| Crystal | Space group | System | Functional | Average DOS within approximately ±0.4 eV of the Fermi level [states/eV per atom] |
|---|---|---|---|---|
| ZrHfCS | P-6m2, no. 187 | C-site Ge, 1 in every 8 substituted | hybrid DFT (HSE06) | 0.189 |
| Fe4Al3B2 (iron aluminum boride) | P4/mmm, no. 123 | Al-site Sn (next to 2 Al, 4 B and 8 Fe), 1 in every 12 substituted | DFT (LDA) | 0.584 |